Simulation summary

| formula | space group | system | theory | remark | average volume per atom [A^3/atom] |
|---|---|---|---|---|---|
| Y2CoCu | P4/mmm | - | r²SCAN | not the ground state | 20.2 |
| 1T-VS2 | P-3m1 | at 1.5 GPa | r²SCAN+D3(BJ) | - | 16.3 |
| ordered MgPb2I5.5Br0.5 | Pm | - | rVV10 | - | 39.3 |
| Hf2WS2Se4 | P3m1 | -1.2% uniaxial strain along [1-100] | r²SCAN+rVV10 | - | 23.1 |
| Ti3Nb2V2N7 | R3m | P = 10 GPa | SevenNet-l3i5 (machine-learned potential) | - | 9.5 |
| AgPtB | P-3m1 | under uniaxial strain of -1% in the [11-20] direction | r²SCAN | - | 13.5 |
| WMo3S6Se2 | Imm2 | - | r²SCAN+rVV10 | - | 18.8 |
| C4O2Se4 | P2_1/c | - | PET-OMAD-S+D3(BJ) (machine-learned potential) | doubtful: it relaxed to a cell whose proportions differ from the given one's by over 8% | 17.2 |
| Hf2Ni2AlAs | I-42d | - | GGA-PBEsol | - | 16.4 |
| La2MnPd3P4 | P-4m2 | - | r²SCAN | not the ground state | 18.2 |
| Cd6S2SeTe3 | P3m1 | under uniaxial strain of +2% in the [0001] direction | HSE | - | 31.1 |
| AgHf2N3 | P-3m1 | - | HSE | - | 12.7 |